Calculated properties

Compound & Case & Functional & Remark & (0/-1) charge transition level above the a-Al$_{2}$O$_{3}$ VBM [eV] \\
\hline
O-deficient site (V_O) with added F close to the a-Al$_{2}$O$_{3}$/a-SiO$_{2}$ interface & 5.2 Å into the amorphous Al2O3 from interface 1 & HISS & one site in one model; a metastable level in HSE06; the same calculation in HSE06 missed its lab check & 5.30 \\